Computed values

compound  case  method  remark  total energy difference with respect to the polar Pca2_1 polymorph [meV per formula unit]
vanadium and nitrogen co-doped monoclinic HfO2 (P21/c) with cation-site and anion-site dopant fractions of 12.5% and 6.25% respectively  fully relaxed Hf28V4O60N4 supercell, one special quasi-random structure  r2SCAN+rVV10  not checked against measurements  -28.3
m-phase HfO2 (P21/c), Y dopant at 6.25% of cation sites, O vacancies at 1.56% (charge-compensating) and 3.12% (uncompensated) of O sites  fully relaxed Hf30Y2O61 supercell, one special quasi-random structure  LDA  not checked against measurements; an electronic state is unsure  -27.0
antipolar orthorhombic (Pbca) Hf0.5Zr0.5O2 with La on 6.25% of the cation sites, Ti on 3.12% of the cation sites and compensating vacancies on 1.56% of the O sites  stress-free, one quasi-random Zr15Hf14La2TiO63 cell  LDA  not checked against measurements  -10.6
P21/c ZrO2 with 12.5% of the cations replaced by Ce  fully relaxed Zr28Ce4O64 supercell, one special quasi-random structure  HSE06 on r2SCAN+rVV10 geometries  not checked against measurements  -42.7
antipolar orthorhombic ZrO2 (space group Pbca) with substitutional germanium at 3.12% of cation sites and charge-uncompensated vacancies at 1.56% of O sites  fully relaxed Zr31GeO63 supercell, one special quasi-random structure  r2SCAN  not checked against measurements  -3.2
Gd,F-codoped t-ZrO2 (P42/nmc) with 6.25% Gd on the cation sublattice and 3.12% F on the anion sublattice  fully relaxed Zr30Gd2O62F2 supercell, one special quasi-random structure  HSE06 on r2SCAN+rVV10 geometries  the same calculation in r2SCAN+rVV10 missed its lab check  28.7
tetragonal (P42/nmc) HfO2 with Al on 12.5% of the cation sites and compensating vacancies on 3.12% of the O sites, with the dopants clustered on neighbouring sites  Hf28Al4O62 supercell, cell shape and volume relaxed to zero stress  LDA  the same calculation in r2SCAN+rVV10 missed its lab check; the tetragonal cell is distorted, and is tetragonal only on average  -3.2
Ce-doped tetragonal Hf0.5Zr0.5O2 (P42/nmc) with 3.12% of the cation sites substituted  fully relaxed Zr16Hf15CeO64 supercell, one special quasi-random structure  r2SCAN+rVV10  this method missed its lab check  46.4
P21/c ZrO2 with 3.12% of the cations replaced by Ge  fully relaxed Zr31GeO64 supercell, one special quasi-random structure  LDA  not checked against measurements  -37.1
t-phase ZrO2 (P42/nmc) with 6.25% Nd (cation-site basis) and 1.56% compensating O vacancies (O-site basis)  fully relaxed Zr30Nd2O63 supercell, one special quasi-random structure  LDA  the same calculation in r2SCAN+rVV10 missed its lab check  -21.0
In-Nb co-doped m-ZrO2 (P21/c), 6.25 cat% In and 6.25 cat% Nb  fully relaxed Zr28In2Nb2O64 supercell, one special quasi-random structure  r2SCAN+rVV10  not checked against measurements  -27.2
Nb,N-codoped t-ZrO2 (P42/nmc) with 12.5% Nb on the cation sublattice and 6.25% N on the anion sublattice  fully relaxed Zr28Nb4O60N4 supercell, one special quasi-random structure  r2SCAN+rVV10  this method missed its lab check  22.9
antipolar o-ZrO2 (Pbca) with 9.38% Mg cation substitution compensated by 4.69% vacancies on the O sublattice  fully relaxed Zr29Mg3O61 supercell, one special quasi-random structure  PBEsol  not checked against measurements; a more distorted form of the stress-free polar phase is lower  -16.4
antipolar Pbca phase of ZrO2 with 6.25% of the cations replaced by La, another 3.12% by Ce and 1.56% of the O atoms removed for charge compensation  fully relaxed Zr29La2CeO63 supercell, one special quasi-random structure  HSE06 on r2SCAN+rVV10 geometries  not checked against measurements  0.3
tetragonal (P42/nmc) Hf0.5Zr0.5O2 with Sn on 6.25% of the cation sites and uncompensated vacancies on 3.12% of the O sites  stress-free, one quasi-random Hf15Zr15Sn2O62 cell  r2SCAN  the same calculation in r2SCAN+rVV10 missed its lab check  31.0
antipolar Pbca phase of ZrO2 with 6.25% of the cations replaced by La, another 6.25% by Y and 3.12% of the O atoms removed for charge compensation  fully relaxed Zr28La2Y2O62 supercell, one special quasi-random structure  HSE06 on r2SCAN+rVV10 geometries  not checked against measurements; the polar phase is strongly distorted  2.3
In+Ta co-substituted ZrO2 with the tetragonal P42/nmc structure (cation-site fractions: 12.5% In, 12.5% Ta)  fully relaxed Zr24In4Ta4O64 supercell, one special quasi-random structure  LDA  the same calculation in r2SCAN+rVV10 missed its lab check  23.5
antipolar orthorhombic (Pbca) HfO2 doped with 18.8 cat.% Ce  fully relaxed Hf26Ce6O64 supercell, one special quasi-random structure  r2SCAN+rVV10  not checked against measurements  -6.2
vacancy-compensated Ga-doped ZrO2 (monoclinic, P21/c) with 12.5% Ga on cation sites and 3.12% vacancies on O sites  fully relaxed Zr28Ga4O62 supercell, one special quasi-random structure  LDA  not checked against measurements; the polar phase is strongly distorted  -13.2
Al,F-codoped t-Hf0.5Zr0.5O2 (P42/nmc) with 3.12% Al on the cation sublattice and 1.56% F on the anion sublattice  fully relaxed Zr16Hf15AlO63F supercell, one special quasi-random structure  HSE06 on r2SCAN+rVV10 geometries  the same calculation in r2SCAN+rVV10 missed its lab check  40.1
vacancy-compensated Sm-doped ZrO2 (monoclinic, P21/c) with 18.8% Sm on cation sites and 4.69% vacancies on O sites  fully relaxed Zr26Sm6O61 supercell, one special quasi-random structure  HSE06 on r2SCAN+rVV10 geometries  not checked against measurements; the polar phase is strongly distorted  -14.6
t-Hf0.75Zr0.25O2 (space group P42/nmc) with uncompensated vacancies on 3.12% of the O sublattice  fully relaxed Hf24Zr8O62 supercell, one special quasi-random structure  LDA  the same calculation in r2SCAN+rVV10 missed its lab check  46.6
antipolar orthorhombic (Pbca) HfO2 with In on 6.25% of the cation sites and compensating vacancies on 1.56% of the O sites  stress-free, one quasi-random Hf30In2O63 cell  PBEsol  not checked against measurements  -11.3
non-polar orthorhombic (Pbcn) Hf0.5Zr0.5O2 with Sc on 6.25% of the cation sites, compensating vacancies on 1.56% of the O sites and uncompensated vacancies on 1.56% of the O sites  fully relaxed Hf15Zr15Sc2O62 supercell, one special quasi-random structure  HSE06 on r2SCAN+rVV10 geometries  not checked against measurements; an electronic state is unsure  56.0